First-principles data

Crystal & Space group & Case & Functional & Result \\
\hline
tetragonal Fe4RuTi5 & P4/mmm & +2.4% uniaxial strain along [110], other dimensions held & SevenNet-0 (machine-learned potential) & E_strain 4.880 meV per atom; uniaxial tensile stress (negative in compression) 4.577 GPa \\
trigonal SnY3Mg2 & P-3m1 & +2.4% biaxial strain in the (0001) plane & SevenNet-0 (machine-learned potential) & E_strain 7.397 meV per atom; mean in-plane stress (negative in compression) 1.785 GPa \\
InGa5B2P8 & R3m & -1.6% uniaxial strain along [0001] & r²SCAN & E_strain 3.161 meV per atom; uniaxial tensile stress (negative in compression) -3.335 GPa \\
TaTiRu2 & Pmma & +1.5% biaxial strain in the (010) plane & PET-MAD-S 1.6 (machine-learned potential) & E_strain 6.469 meV per atom; mean in-plane stress (negative in compression) 4.372 GPa \\